intermetallic CuAl [#221]
functional: WC
density of states within about 0.4 eV of the Fermi energy: 0.323 states/eV per atom